{"compound": "O4OsSr", "space_group": "Pbcm, No. 57", "method": "r2SCAN meta-GGA", "Os spin moment magnitude (with SOC) [Bohr magnetons]": 0.58}
{"compound": "N4NpU2Zr", "space_group": "P2/m, No. 10", "method": "r2SCAN meta-GGA", "Np spin moment magnitude (with SOC) [Bohr magnetons]": 2.62}
{"compound": "KAg2AmTe4", "space_group": "I4mm", "method": "r²SCAN+rVV10", "Am spin moment magnitude (with SOC) [Bohr magnetons]": 6.31, "net spin moment with SOC [μB per formula unit]": 6.40}
{"compound": "NaLiYb2F8", "space_group": "Cmcm", "method": "r2SCAN meta-GGA", "Yb spin moment magnitude (with SOC) [Bohr magnetons]": 0.90, "net spin moment with SOC [μB per formula unit]": 1.83}
{"compound": "CuF6Te", "space_group": "C2/c, No. 15", "method": "r2SCAN meta-GGA", "Cu spin moment magnitude (with SOC) [Bohr magnetons]": 0.73}
{"compound": "NNp2", "space_group": "P-3m1, No. 164", "method": "r2SCAN meta-GGA", "Np spin moment magnitude (with SOC) [Bohr magnetons]": 0.00}
{"compound": "CeP2PuRh2", "space_group": "P-3m1, No. 164", "method": "r2SCAN meta-GGA", "Ce spin moment magnitude (with SOC) [Bohr magnetons]": 0.36, "Pu spin moment magnitude (with SOC) [Bohr magnetons]": 4.35}
{"compound": "AlCoPt2", "space_group": "I4/mmm, No. 139", "method": "r2SCAN meta-GGA", "Pt spin moment magnitude (with SOC) [Bohr magnetons]": 0.16, "Co spin moment magnitude (with SOC) [Bohr magnetons]": 2.01, "net spin moment with SOC [μB per formula unit]": 2.16}
{"compound": "Cr4PuS8", "space_group": "R-3m", "method": "r2SCAN meta-GGA", "Pu spin moment magnitude (with SOC) [Bohr magnetons]": 4.14, "net spin moment with SOC [μB per formula unit]": 9.85}
{"compound": "Na3UNp2N6", "space_group": "C2/m", "method": "r2SCAN meta-GGA", "U spin moment magnitude (with SOC) [Bohr magnetons]": 0.18, "Np spin moment magnitude (with SOC) [Bohr magnetons]": 2.07, "net spin moment with SOC [μB per formula unit]": 4.65}
{"compound": "BaAcCrO4", "space_group": "I4mm", "method": "r²SCAN+U", "Cr spin moment magnitude (with SOC) [Bohr magnetons]": 2.39}
{"compound": "I6K2MnSn", "space_group": "R-3, No. 148", "method": "r²SCAN+U+rVV10", "Mn spin moment magnitude (with SOC) [Bohr magnetons]": 4.61}
{"compound": "Mg2CrTaO6", "space_group": "P21/m", "method": "r²SCAN+U", "Cr spin moment magnitude (with SOC) [Bohr magnetons]": 2.44}
{"compound": "Br8CsHg2Mn", "space_group": "P-1, No. 2", "method": "r²SCAN+U+rVV10", "Mn spin moment magnitude (with SOC) [Bohr magnetons]": 3.98, "net spin moment with SOC [μB per formula unit]": 4.01}
{"compound": "Cl6InMn2Tl", "space_group": "C2/c, No. 15", "method": "r²SCAN+U+rVV10", "Mn spin moment magnitude (with SOC) [Bohr magnetons]": 4.31}
{"compound": "PdPt2", "space_group": "I4/mmm, No. 139", "method": "r2SCAN meta-GGA", "Pd spin moment magnitude (with SOC) [Bohr magnetons]": 0.00, "Pt spin moment magnitude (with SOC) [Bohr magnetons]": 0.00, "net spin moment with SOC [μB per formula unit]": 0.00}